DFT results

We ran PET-MAD-S 1.6 (machine-learned potential) on Cu1 Pb1 S7 Y3 (P63) (remark: without LO-TO splitting) and found that its highest optical phonon frequency at Γ is 352 1/cm. When Hg1 Mg2 Te5 Zn2 (R3m) is calculated with PBEsol (remark: without LO-TO splitting), the highest optical phonon frequency at Γ is 281 1/cm.